Calculated properties

We ran GLLB-SC on tripotassium arsenide (K3As) (Fm-3m, #225) (-1% biaxial strain in the (110) plane) and found that its calculated minimum vertical band gap is 2.962 eV.
We ran HSE06@PBE on Ga3P2As (P3m1) (+2.25% uniaxial strain along [0001], other dimensions held) and found that its calculated minimum vertical band gap is 2.054 eV.
We ran HSEsol on aluminum orthovanadate (AlVO4) (Cmmm, #65) (on the lattice of GaVO4) and found that its calculated minimum vertical band gap is 1.538 eV.
We ran HSE on TaVO5 (Pnma) (-3.6% biaxial strain in the (001) plane) and found that its calculated minimum vertical band gap is 3.501 eV.